| crystal | symmetry | system | functional | result |
|---|---|---|---|---|
| rhombohedral cesium azide | R-3m | - | GGA-PBEsol | lowest Γ-point phonon frequency excluding acoustic modes (imaginary reported as negative) 98.35 cm-1; average high-frequency dielectric constant 2.332; static refractive index n(0) averaged over directions 1.527; birefringence (n_e − n_o) 0.354 |
| GaAl3BAs5 | R3m | -2.25% biaxial strain in the (0001) plane, other dimensions held | PET-OMat-S (machine-learned potential) | lowest Γ-point phonon frequency excluding acoustic modes (imaginary reported as negative) 47.27 cm-1 |